Simulation summary

With DFT-r2SCAN, we obtain for Li2FeNiH6 (Fm-3m) (no spin) a mean atomic volume of 6.6 Å3/atom.
With r²SCAN+rVV10, we obtain for Ti₅C₃O₂ (R-3m) a majority-minus-minority spin polarisation of the current of 0.0 %, a √⟨v_F²⟩ of 4.95 10⁵ m/s, a smallest unscreened plasma frequency for any polarisation direction of 2.26 eV, a resistivity–mean free path product of 12.5 10⁻¹⁶ Ω m², a resistivity times electron mean free path along the axis where the product is smallest of 9.3 10⁻¹⁶ Ω m² and a ρλ along the worst axis of 40.0 10⁻¹⁶ Ω m².
With PET-OMAD, anharmonic (SCPH), static frequency at 300 K (on a structure that the potential relaxed and DFT didn't), we obtain for Bi₂Li (P4/mmm) (temperature: 300) a static-limit frequency of the softest q = 0 optical phonon at 300 K from SCPH with a machine-learned force field of 14 cm-1.
Calculations on CdPd₂Mg (P4/mmm) with DFT-r2SCAN yield a magnetic moment per atom of 0.00 μ_B/atom.